Computed values

Formula	Space group	System	Method	Remark	Result
alpha-germanium telluride	R3m, No. 160	O_Te	r2SCAN+rVV10	this charge state isn't settled	net atomic charge of O from Bader analysis, defect charge state -2 -1.28 e
monoclinic arsenic triselenide	P21/c, No. 14	O_Se, site 4e (2 × As, mean bond length 2.41 Å)	r2SCAN+rVV10	-	net atomic charge of O from Bader analysis, defect charge state 0 -1.16 e; net atomic charge of O from Bader analysis, defect charge state -2 -1.16 e
O on N's site in a stack of amorphous HfO2 between TiN(001) electrodes	-	4.2 Å inside the electrode from interface 1, at a site bonded to 6 Ti, 8.6×10¹³ per cm²	LAK	one site in one model	Bader charge of the O atom -1.48 e
O on N's site in a stack of monoclinic ZrO2(010) between TiN(001) electrodes with 5.5 more O per nm²	-	at a depth of 4.3 Å into the electrode from interface 1, bonded to 6 Ti, 9.2×10¹³ cm⁻²	LAK	one site in one model	Bader charge of the O atom -1.48 e
O_i in an a-Al2O3 stack with TiN(001) electrodes on both sides	-	interface 1, 2.5 Å on the electrode side, density per area 8.6×10¹³ cm⁻²	HSE	one site in one model; the defect moves or rebonds away from this site	Bader charge of the O atom -1.37 e
O_i in an Pt(111)/a-ZrO2/Pt(111) stack	-	interface 1, 3.7 Å on the electrode side, density per area 9.9×10¹³ cm⁻²	LAK	one site in one model; run without spin	Bader charge of the O atom -0.87 e
interstitial O in a stack of monoclinic HfO2(001) between TaC(001) electrodes	-	3.9 Å inside the electrode from interface 2, 7.5×10¹³ per cm²	GGA-PBEsol	one site in one model	Bader charge of the O atom -1.26 e
zincblende GeSi	-	O_i	r²SCAN	-	net atomic charge of O from Bader analysis, defect charge state 0 -1.51 e
interstitial O in a stack of orthorhombic Hf0.5Zr0.5O2 between TiN(111) electrodes	-	2.6 Å inside the electrode from interface 1, 6.3×10¹³ per cm²	LAK	one site in one model; only metastable here	Bader charge of the O atom -1.21 e
1T-HfS2	P-3m1	interstitial O	r2SCAN+rVV10	-	net atomic charge of O from Bader analysis, defect charge state 0 -1.21 e; net atomic charge of O from Bader analysis, defect charge state -2 -1.17 e
GeSi3	P-4m2, No. 115	O_Ge, alloy with ordered site occupancies	r²SCAN	may be far off, from a poor partition	net atomic charge of O from Bader analysis, defect charge state 0 -1.70 e; net atomic charge of O from Bader analysis, defect charge state -1 -1.71 e
wurtzite cadmium sulfide	P63mc, No. 186	O_i	r2SCAN+rVV10	-	net atomic charge of O from Bader analysis, defect charge state +1 -1.16 e; net atomic charge of O from Bader analysis, defect charge state 0 -1.21 e; net atomic charge of O from Bader analysis, defect charge state -2 -1.24 e